formula & symmetry & system & method & remark & mean electron effective mass [electron masses] \\
\hline
Ti$_3$Hf$_3$N$_4$O$_6$ & Cm & biaxial ε$_∥$ = +1.2%, (001) plane & r2SCAN & - & 1.25 \\
Ca4CCl4 & I4/mmm & - & PBEsol & - & 0.37 \\
ZrSiC$_2$ & R3m & - & LDA & - & 0.47 \\
GaIn$_4$P$_5$ & Imm2 & under uniaxial strain of -3.6% in the [001] direction, other dimensions fixed & LDA & - & 0.07 \\
In3BP4 & P-43m & - & PBEsol & - & 0.28 \\
AlIn$_2$P$_2$As & P3m1 & - & WC & - & 0.06 \\
double perovskite CaBa$_2$TeO$_6$ & - & P = 12 GPa & PBE & - & 0.51 \\
ZrHfCaBaO$_6$ & Pmmm & - & r2SCAN & - & 0.50 \\
PbSb2O6-type strontium metaantimonate & - & -1% axial strain in the [0001] direction & PBEsol & - & 0.40 \\
SnSr$_2$GeF$_8$ & P4mm & cell parameters taken from Ba$_2$SnGeF$_8$ & rVV10 & - & 0.80 \\
tetragonal hafnium dioxide & - & - & PBEsol & - & 0.89 \\
CuCrO2 & C2/m & +0.5% biaxial strain in the (001) plane & PBEsol & - & 0.89 \\
Sn$_2$Pb$_3$O$_7$ & Cmcm & - & mBJ & - & 1.02 \\
CdZn5S6 & P3m1 & - & PBEsol & - & 0.16 \\
B$_6$O (hexaboron monoxide) & R$\bar{3}$m & under uniaxial strain of -4.5% in the [0001] direction, other dimensions fixed & r2SCAN & - & 0.33 \\
TaSbO$_5$ & Pm & biaxial ε$_∥$ = -1.6%, (100) plane & LDA & - & 0.49 \\
NaTaO$_3$ (sodium tantalum oxide) & R$\bar{3}$ & - & PBE & - & 1.99 \\
Zn$_2$CdMgO$_4$ & P3m1 & +1% axial strain in the [11$\bar{2}$0] direction & PBE & - & 0.16 \\
MgZn2In2O6 & R3m & +1.6% biaxial strain in the (0001) plane & PBE & - & 0.17 \\
Mo$_4$Se$_7$Te & Pm & biaxial ε$_∥$ = +4.5%, (001) plane & GFN1-xTB (tight binding) & doubtful: it relaxed to a cell whose proportions differ from the given one's by over 8% & 0.95 \\
InSc$_2$YN$_4$ & Cccm & - & PBEsol & - & 0.27 \\
HfS$_2$ (hafnium disulphide) & - & nanosheet, in-plane ε$_{xx}$ = ε$_{yy}$ = +2.25% & MS2 & - & 0.50 \\
Al$_3$PAs$_2$ & Imm2 & under uniaxial strain of -1.5% in the [010] direction, other dimensions fixed & PBE+D3 & doubtful & 0.32 \\
BiIn2GaO6 & R3 & - & vdW-DF2 & - & 1.13 \\